Calculations on epsilon-gallium selenide with full matrix elements in PBEsol, on HSE06's bands yield a hole mobility from full matrix elements of 140 cm²/(V s).
With full matrix elements in PBEsol, on HSE06's bands, we obtain for beryllium telluride in F-43m, no. 216 (carriers: holes) a hole mobility from full matrix elements of 520 cm²/(V s).
With full matrix elements in PBEsol, on HSE06's bands, we obtain for LiNbTcBi in F-43m, no. 216 (carriers: holes) a hole mobility from full matrix elements of 250 cm²/(V s).
With full matrix elements in PBEsol, on HSE06's bands, we obtain for Hg₂GeSe₄ in I-42m, no. 121 (carriers: holes) a hole mobility from full matrix elements of 100 cm²/(V s).
Calculations on SnGeO₃ in R-3, no. 148 (carriers: holes) with full matrix elements in PBEsol, on HSE06's bands yield a hole mobility from full matrix elements of 91 cm²/(V s).
Calculations on zirconium dibromide in P6₃/mmc, no. 194 (carriers: holes) with full matrix elements in PBEsol, on HSE06's bands yield a hole mobility from full matrix elements of 1000 cm²/(V s).
Calculations on SiC in Pbam (carriers: holes) with full matrix elements in PBEsol, on HSE06's bands yield a hole mobility from full matrix elements of 280 cm²/(V s).
With full matrix elements in PBEsol, on HSE06's bands, we obtain for cubic boron arsenide a hole mobility from full matrix elements of 2400 cm²/(V s).
With full matrix elements in PBEsol, on HSE06's bands, we obtain for Cu₂AuNbTe₄ in P-42m, no. 111 (carriers: holes) a hole mobility from full matrix elements of 740 cm²/(V s).
With full matrix elements in PBEsol, on HSE06's bands, we obtain for titanium dioxide-II in Pbcn, no. 60 (carriers: both) (remark: not converged) a hole mobility from full matrix elements of 46 cm²/(V s).
Calculations on BeSiSb2 in Pna21 with full matrix elements in PBEsol, on HSE06's bands yield a hole mobility from full matrix elements of 3300 cm²/(V s).
With full matrix elements in PBEsol, on HSE06's bands, we obtain for chalcopyrite BeSiAs₂ in I-42d, no. 122 (carriers: holes) a hole mobility from full matrix elements of 650 cm²/(V s).
Calculations on TmMgAgAs2 in P3m1 (carriers: holes) with full matrix elements in PBEsol, on HSE06's bands yield a hole mobility from full matrix elements of 210 cm²/(V s).
With full matrix elements in PBEsol, on HSE06's bands, we obtain for CuBS₂ in I-42d, no. 122 (carriers: holes) a hole mobility from full matrix elements of 350 cm²/(V s).
Calculations on ordered BeTe₀.₈S₀.₂ in P2₁, no. 4 with full matrix elements in PBEsol, on HSE06's bands yield a hole mobility from full matrix elements of 470 cm²/(V s).
With full matrix elements in PBEsol, on HSE06's bands, we obtain for ordered In₀.₂Al₀.₈Sb in I-4, no. 82 (carriers: holes) a hole mobility from full matrix elements of 480 cm²/(V s).